Calculated properties

fluorinated monoclinic HfO2(001), with 7.6 bridging F per nm², surface Hf atom (bonded to 5 O and 2 F; 1.4 Å below the surface's top heavy atom; one of 4 alike); r²SCAN+rVV10 (remark: one of several forms of this termination; the surface is metastable, as it has a lower form); shortest Hf–O bond length: 1.96 Å; max. Hf-O bond distance: 2.29 Å; shortest Hf–F bond length: 2.12 Å; max. Hf-F bond distance: 2.14 Å
amorphous InGaZnO4, H atom (neighbours Zn at 1.65 Å (which has 3 O), Zn at 1.82 Å (3 O); nearest O at 2.68 and 2.74 Å) at an O vacancy holding one H (charge 0; as H on metal; the missing O was bonded to 1 In and 3 Zn; nearest metals Zn at 1.7 Å, Zn at 1.9 Å, Zn at 2.6 Å, In at 2.7 Å and Ga at 3.2 Å); r2SCAN (remark: a learned potential made the glass; this form is never the stable one in HSE06); s-orbital spin population in the atom's PAW sphere: 0.001 electrons